DFT results

Q: What does DFT-PBEsol give for MgPb4S2Se3 [R3m] (remark: doubtful: the gap is so narrow that the bands may be crossed or inverted)?
A: The calculated VBM–CBM gap is 0.14 eV.

Task: estimate the DFT-PBEsol result for the (311) facet of gamma′-trinickel aluminide (4.2 Å film).
Answer: calculated VBM–CBM gap 0.00 eV
Experiment gives bulk Ni3Al (Cu3Au type, Pm-3m) a band gap of 0 eV (a metal, no gap).

Q: What does DFT-HSE06 give for the (001) surface of Zr6N2O [Pnnm] (19.5 Å film)?
A: The calculated VBM–CBM gap is 0.00 eV.

Task: estimate the vdW-DF2 result for Ni3AuSn6 [C2/m].
Answer: calculated VBM–CBM gap 0.00 eV

Task: estimate the DFT-HSE06 result for a (110) thin film of magnesium fluoride (about 10 Å thick, with H for the outermost F).
Answer: calculated VBM–CBM gap 4.90 eV

Task: estimate the DFT-HSE06 result for KCuSiC [P4mm].
Answer: calculated VBM–CBM gap 1.15 eV

Q: What does r²SCAN+rVV10 give for the (11-20) facet of Rb2LiCoCl6 [P-3m1] (6.8 Å film)?
A: The calculated VBM–CBM gap is 1.97 eV.

Task: estimate the DFT-HSE06 result for Ca3Ni7Ge2 [R-3m].
Answer: calculated VBM–CBM gap 0.00 eV

Q: What does DFT-PBEsol give for SrAl2TiO6 [C2/c]?
A: The calculated VBM–CBM gap is 4.01 eV.

Task: estimate the DFT-HSE06 result for the (110) facet of MgLa2Al [P4/mmm] (5.3 Å film).
Answer: calculated VBM–CBM gap 0.00 eV

Q: What does DFT (LDA) give for the (100) facet of MoGeSi [P4/nmm] (5.1 Å film)?
A: The calculated VBM–CBM gap is 0.00 eV.

Q: What does BEEF-vdW give for ScAlGe [P4/nmm]?
A: The calculated VBM–CBM gap is 0.00 eV.

Task: estimate the DFT-HSE06 result for a (110) thin film of PdNiCu4 (about 9 Å thick, with Ag for the outermost Cu).
Answer: calculated VBM–CBM gap 0.00 eV

Task: estimate the DFT-HSE06 result for Pb3Sn2SeTe4 [Imm2].
Answer: calculated VBM–CBM gap 0.58 eV

Task: estimate the DFT-HSE06 result for the (100) facet of TlInF3 [I4/mmm] (4.3 Å film).
Answer: calculated VBM–CBM gap 4.54 eV

Q: What does r²SCAN+D3(BJ) give for a 2D sheet of NbFeSe2 [P21/c] (2 layers)?
A: The calculated VBM–CBM gap is 0.00 eV.

Q: What does DFT (LDA) give for the (11-20) facet of CdHg4Se2Te3 [R3m] (4.5 Å film)?
A: The calculated VBM–CBM gap is 1.67 eV.

Task: estimate the r²SCAN+rVV10 result for the (100) facet of V4Ru4Ni5 [I4/m] (4.6 Å film).
Answer: calculated VBM–CBM gap 0.00 eV

Q: What does DFT-HSE06 give for TaCrN [P31m]?
A: The calculated VBM–CBM gap is 0.00 eV.

Q: What does DFT-PBEsol give for CaSnSe2 [P4/mmm]?
A: The calculated VBM–CBM gap is 0.00 eV.

Task: estimate the TASK result for the (10-11) surface of hcp Al [P63/mmc] (19.6 Å film).
Answer: calculated VBM–CBM gap 0.00 eV
As measured, bulk Al (phase not stated) has a band gap of 0 eV (a metal, no gap).

Q: What does DFT-r2SCAN give for the (100) facet of Ag2Al2SSe3 [C2] (16.3 Å film)?
A: The calculated VBM–CBM gap is 1.98 eV.

Q: What does N12 give for In2Al3N5 [C2]?
A: The calculated VBM–CBM gap is 1.87 eV.

Task: estimate the r²SCAN-L result for Cd2ZnSeTe2 [Cm].
Answer: calculated VBM–CBM gap 1.00 eV